- Hf5CoZn4 (P4/mmm, no. 123), (110) surface, 9.1 Å thin film: r2SCAN+rVV10 (remark: doubtful: it includes the strain energy of another functional's geometry) surface energy 2.1 J/m2